Simulation summary

Task: estimate the OFR2 result for ordered Hg0.75Zn0.25S0.5Te0.5 (P3m1, trigonal) (+1.2% biaxial strain in the (0001) plane).
Answer: strain energy 1.978 meV per atom and average in-plane stress (tensile positive) 0.976 GPa

Task: estimate the DFT-r2SCAN result for MgAl10O16 (R3m, rhombohedral) (-0.8% uniaxial strain along [1-100]).
Answer: strain energy 0.674 meV per atom and uniaxial stress σ (positive in tension) -2.710 GPa

Q: What does PET-OMat-S (machine-learned potential) give for Sc4AuAg2Cd (R-3m, rhombohedral) (+1% uniaxial strain along [0001])?
A: The strain energy is 0.738 meV per atom and the uniaxial stress σ (positive in tension) is 1.126 GPa.

Task: estimate the PET-OMAD-S (machine-learned potential) result for BaMgAgGa (R3m, rhombohedral) (+3.6% uniaxial strain along [0001]).
Answer: strain energy 4.133 meV per atom and uniaxial stress σ (positive in tension) 1.346 GPa

Task: estimate the r2SCAN+D3(BJ) result for 1T-hafnium diselenide (+1.12% shear strain between [11-20] and [1-100]).
Answer: strain energy 0.504 meV per atom and stress in shear 0.577 GPa

Q: What does SevenNet-0 (machine-learned potential) give for barium hexafluoroiridate(IV) (R-3m, rhombohedral) (-3% uniaxial strain along [11-20])?
A: The strain energy is 1.035 meV per atom and the uniaxial stress σ (positive in tension) is -0.614 GPa.

Task: estimate the GFN1-xTB (tight binding) result for SiGe (P-4m2) (+1.5% biaxial strain in the (100) plane).
Answer: strain energy 4.699 meV per atom and average in-plane stress (tensile positive) 2.124 GPa

Q: What does Stillinger-Weber (force field) give for ordered Cd0.75Hg0.25Se (Pm, monoclinic) (-3.6% biaxial strain in the (100) plane)?
A: The strain energy is 25.59 meV per atom and the average in-plane stress (tensile positive) is -4.272 GPa.

Task: estimate the DFT-r2SCAN result for rhombohedral perovskite lanthanum aluminate (-1% biaxial strain in the (10-10) plane).
Answer: strain energy 3.098 meV per atom and average in-plane stress (tensile positive) -4.439 GPa

Task: estimate the PET-OMat-S (machine-learned potential) result for HfCoGe (Pnma) (+3% biaxial strain in the (010) plane).
Answer: strain energy 17.79 meV per atom and average in-plane stress (tensile positive) 6.175 GPa

Q: What does PET-MAD-S 1.6 (machine-learned potential) give for AgCuHgGeS4 (I-4, tetragonal) (-3% uniaxial strain along [100])?
A: The strain energy is 1.783 meV per atom and the uniaxial stress σ (positive in tension) is -0.898 GPa.

Task: estimate the DFT-r2SCAN result for NaLaZr2O6 (R3, rhombohedral) (-2.25% uniaxial strain along [1-100], other dimensions held).
Answer: strain energy 6.211 meV per atom and uniaxial stress σ (positive in tension) -6.267 GPa